DFT results

rutile cell of 8 TiO2 formula units with substitution of 2 Ga for Ti and 2 Cl for O, lowest arrangement found, stress-free, space group Cm, the ideal rutile cell's axes a ≤ b by DFT (PBEsol) (remark: not checked against measurements; the cell is polar, so this may be a frozen ferroelectric's response; undoped rutile TiO2 comes out much too soft; includes local shifts around the defects) -> ionic polarisation (point-charge model, formal valences) 23.0 μC/cm2
zinc blende indium phosphide, chlorine interstitial by hybrid DFT (HSE06) (remark: a lower state may be missing; this method missed its lab check) -> q_max (stable charge states) 1 e, lowest stable defect charge state -1 e
threefold-coordinated Ge atom with one dangling bond and three Ge neighbours, near the interface between HfO2 and Ge(001), 0.6 Å into the Ge from interface 2, the lower (001) face of Ge against HfO2 by TASK (remark: one site in one model; the same calculation in HSE06 failed its lab check on Si and SiC) -> effective correlation energy U for defect charge q = 0 0.38 eV
amorphous InGaZnO4 (cooled at 3 K/ps), O atom (bonded to 2 In and 2 Zn at 2.09 to 2.13 Å), defect-free, quenched sample 8 by LAK on r2SCAN geometries (remark: such values missed their lab check; a learned potential made the glass) -> C_Q(¹⁷O) 3.52 MHz
stack of h-BN on monolayer MoS2, interface 1 by HSE06+D3(BJ) (remark: this method missed its lab check) -> valence band offset (VBM of monolayer MoS2 less that of h-BN) 0.41 eV, conduction band offset (CBM of h-BN less that of monolayer MoS2) 3.00 eV
an N vacancy near the interface of Si3N4 on the polar faces of GaN, 5.3 Å into the amorphous Si3N4 from interface 2, the N face, (000-1), of GaN against Si3N4, at a site bonded to 3 Si by hybrid DFT (HSE06) (remark: one site in one model) -> net spin magnetic moment in charge state +2 1 Bohr magnetons, smallest Si-Si interatomic distance across the vacant site (charge state +2) 3.14 Å, largest Hirshfeld-projected spin on any one atom, an Si atom, charge state +2 0.51 Bohr magnetons
(2×2)-O/Ru(0001) (0.25 ML, hcp hollow), N atom (in C6H18N3Sn; bonded to 2 C and Sn, and to Ru of the surface) of reacted Sn(NMe2)4 (split into C6H18N3Sn (on Ru) and C2H6N (on Ru)), coverage 0.99 per nm² by PBEsol ΔSCF on r2SCAN+rVV10 geometries (remark: not checked against measurements; other products may be lower) -> N 1s binding energy shift with respect to N bound to 2 C and one Sn in gas-phase TDMASn after adding the work function of the adsorbate-free surface 0.01 eV
freestanding (001)-oriented ZrO2 thin film 4 cation layers thick, cut from the ferroelectric orthorhombic Pca2_1 phase, polar axis c, with 2 H2O taken up on each face per 27 Å² cell, faces named by its polarization as cut by HSE06 on r2SCAN+rVV10 geometries (remark: not checked against measurements; the film left that phase as it relaxed, and what it became depends on the search; sensitive to the arrangement of H; the k-mesh can miss a band edge) -> ionization potential of the positively poled surface 5.91 eV, IP on the negative side of the polarization 5.93 eV, electron affinity χ of the positively poled surface 0.68 eV, E_vac − E_CBM at the negative polar face 0.70 eV, computed E_g (counting any surface states) 5.2 eV
Sc-substituted wurtzite GaN (16.7% cation-site substitution), stress-free, one quasi-random Ga40Sc8N48 cell by r2SCAN+rVV10 -> cell volume normalised by the number of cation sites 23.54 Å3, lattice parameter ratio c/a 1.606, mean wurtzite internal parameter u 0.3805
reaction MoH2Cp2* → MoH2(cyclo[CCHCHCHCH])(Cp)* + H* on Mo(110) precovered with 6.8 O per nm², 1.75 nm² cell by rev-vdW-DF2 -> length of the breaking C-H bond in the transition state 1.56 Å, ν_imag of the transition state (magnitude, slab frozen) 1091 cm⁻¹, transition-state net Bader charge of the adsorbate -1.34 e
rhodium in Fm-3m, freestanding 0.76 nm thick membrane with (100) surface orientation, made, 4 atomic layers, with 6.9 F atoms/nm² adsorbed in an ordered layer on the top face, 300 K, current along [011] by PBEsol on rescaled r2SCAN geometries (remark: not checked against measurements; functionals differ widely on its moments) -> ballistic conductance per unit width 13.9 G₀/nm, Sharvin conductance per unit cross section G_Sh/A 1.42 ×10¹⁵ S/m², (G_bal/A)/(G_bal/A)_bulk 0.612, conductivity ratio σ/σ_bulk assuming equal, constant relaxation times 0.366, ballistic conductance relative to the clean film along the same crystal direction 0.583
COH* dissociation to CO* + H* on the Al3Sc(111) surface exposing both Al and Sc by harmonic transition-state theory on optB88-vdW//rev-vdW-DF2 (remark: the same calculation in rev-vdW-DF2 missed its lab check on barriers) -> lg(k_fwd/s⁻¹) at 200 °C 8.5, lg(k_fwd/s⁻¹) at 300 °C 9.3, lg(k_fwd/s⁻¹) at 400 °C 9.9, log10 of the backward rate constant in site⁻¹ s⁻¹ at 300 °C and unit coverages -2.1